{"formula": "R-3c AlF3(01-12) on R-3m Bi2Se3(0001)", "xc": "r2SCAN+rVV10", "work per unit area to separate the interface into two free surfaces [J m-2]": 0.192, "smallest cross-interface atomic separation [Å]": 2.93, "interfacial dipole [eV]": 0.145}
{"formula": "cubic LaMg2(100) covered by L12-ordered CuAu3(100)", "xc": "r2SCAN+rVV10", "work per unit area to separate the interface into two free surfaces [J m-2]": 3.27, "smallest cross-interface atomic separation [Å]": 2.56, "contact potential difference Φ(film) − Φ(substrate) [eV]": 2.01}
{"formula": "tetragonal Ga2AsP(001) [zincblende (100)] covered by cubic Laves phase PrMg2(100)", "xc": "r2SCAN+rVV10", "remark": "this method failed a lab check: work of separation", "work per unit area to separate the interface into two free surfaces [J m-2]": 2.08}
{"formula": "tetragonal lead titanate (100) covered by tetragonal barium tungstate (001)", "xc": "r2SCAN+rVV10", "work per unit area to separate the interface into two free surfaces [J m-2]": 1.16, "smallest cross-interface atomic separation [Å]": 2.15, "interfacial dipole [eV]": -0.306}
{"formula": "trigonal tantalum hemicarbide (0001) covered by cubic scandium monosulfide (100)", "xc": "r2SCAN+rVV10", "work per unit area to separate the interface into two free surfaces [J m-2]": 2.53, "smallest cross-interface atomic separation [Å]": 2.58, "contact potential difference Φ(film) − Φ(substrate) [eV]": -2.31}
{"formula": "film of vanadium(110) on wurtzite-type beryllium oxide (11−20)", "xc": "r2SCAN+rVV10", "remark": "this method failed a lab check: a work of adhesion's change between two substrates", "reversible work per unit area to separate the interface into two free surfaces [J m-2]": 1.30, "metal–substrate work of adhesion W_a (not exceeding 2σ_metal) [J m-2]": 1.30, "contact angle θ [degrees]": 124}
{"formula": "tetragonal Na2HgO2(001) covered by cubic rubidium chloride (100)", "xc": "r2SCAN+rVV10", "work per unit area to separate the interface into two free surfaces [J m-2]": 0.264, "smallest cross-interface atomic separation [Å]": 2.98, "interfacial dipole [eV]": 0.294}
{"formula": "Fm-3m LiBr(100) on I-42m Cu2HgSiTe4(001)", "xc": "r2SCAN+rVV10", "work per unit area to separate the interface into two free surfaces [J m-2]": 0.219, "smallest cross-interface atomic separation [Å]": 3.03, "interfacial dipole [eV]": -0.369}